Mg3Hg3Se5Te (P3m1) by PET-OMAD-S (machine-learned potential) → lowest optical phonon at the zone centre (negative if imaginary) 14.19 cm⁻¹
hexagonal MgNi2In (P63/mmc) by PBEsol → lowest optical phonon at the zone centre (negative if imaginary) 88.44 cm⁻¹, resistivity from phonons at 300 K (in the basal plane) 11.52 μΩ cm, resistivity from phonons at 300 K (along c) 10.03 μΩ cm, electron-phonon coupling constant λ 0.334, electrons' mean free path at 300 K 9.403 nm
trigonal MoVS2Se2 (P3m1) by BEEF-vdW → lowest optical phonon at the zone centre (negative if imaginary) 15.53 cm⁻¹
rhombohedral Mg2Cd3S3Se2 (R3m), +3% biaxial strain parallel to (0001), zero out-of-plane strain by r2SCAN → lowest optical phonon at the zone centre (negative if imaginary) 30.12 cm⁻¹
tetragonal silicon(IV) bromide (SiBr4) (I-42m), external pressure of 1 GPa by LDA → lowest optical phonon at the zone centre (negative if imaginary) 53.43 cm⁻¹
rhombohedral Ga3AlBP5 (R3m), under uniaxial strain of -0.75% in the [11-20] direction by PET-MAD-S 1.6+D3(BJ) (machine-learned potential) → lowest optical phonon at the zone centre (negative if imaginary) 64.64 cm⁻¹
tetragonal Y2VPO8 (I-4m2) by PBEsol → lowest optical phonon at the zone centre (negative if imaginary) 93.96 cm⁻¹, mean electronic relative permittivity 3.837, mean lattice thermal conductivity at 300 K 8.377 W/(m K), lattice thermal conductivity across the c axis at 300 K 7.237 W/(m K), lattice thermal conductivity along the c axis at 300 K 10.66 W/(m K), mean lattice thermal conductivity at 300 K with a single isotope of each element 8.385 W/(m K)
cubic ScIrFeGa (F-43m) by HSE06 (remark: doubtful: the run may have ended in a false, metastable or unconverged electronic or spin state) → lowest optical phonon at the zone centre (negative if imaginary) -155.7 cm⁻¹
L12 Au3Cu, under +3.6% shear between [110] and [001] by HISS → lowest optical phonon at the zone centre (negative if imaginary) 83.64 cm⁻¹
orthorhombic Y2Ru2Zn (Immm) by MACE-MPA-0 (machine-learned potential) → lowest optical phonon at the zone centre (negative if imaginary) 70.98 cm⁻¹
tetragonal cadmium tin nitride (CdSnN2) (I-42d) by PBEsol+SOC → lowest optical phonon at the zone centre (negative if imaginary) 99.31 cm⁻¹
monoclinic bismuth orthoniobate (BiNbO4) (C2/c), +1% (001) biaxial strain by PBEsol → lowest optical phonon at the zone centre (negative if imaginary) 70.93 cm⁻¹